{"formula": "baddeleyite-type hafnium(IV) oxide", "case": "hydrogen interstitial neighboring nitrogen substituting for oxygen", "xc": "hybrid DFT (HSE06)", "total magnetic moment in charge state +2 [μ_B]": 0, "total magnetic moment in charge state 0 [μ_B]": 0, "total magnetic moment in charge state -2 [μ_B]": 0}